PBE gives ClCsI2Sn [Pmmm, orthorhombic] (uniaxially strained by -1% along [010]) a lattice constant a of 4.662 Å, a lattice constant b of 5.479 Å, a lattice constant c of 8.544 Å, a density of 4.115 g/cm³, a mean distance to the nearest neighbour of 3.221 Å and a shortest distance from Cl to its first shell of neighbours of 2.740 Å.